{"formula": "InGaZnO4 in the amorphous phase", "case": "O atom (bonded to 1 In, 1 Ga and 2 Zn; 3.61 Å from the defect) at interstitial H (charge +1; as a hydroxyl; nearest metals Ga at 2.4 Å, In at 2.6 Å, Ga at 2.8 Å, Ga at 2.9 Å and Zn at 3.0 Å)", "xc": "HSE06 on r²SCAN geometries", "remark": "such values missed their lab check; a learned potential made the glass; includes a lasting rearrangement of the glass", "quadrupole coupling C_Q of ¹⁷O [MHz]": 2.47}